Simulation summary

When the silicon vacancy on the Os/Si-terminated (110) face of OsSi in the CsCl structure (unreconstructed surface) is calculated with r2SCAN meta-GGA (remark: not checked against measurements; this ideal face wouldn't be stable in equilibrium; uses lower magnetic states in which it wasn't relaxed), the Vineyard frequency prefactor, hop along [001] is 2.6 THz and the imaginary frequency of the transition state for diffusion along [001] (absolute value) is 3.1 THz.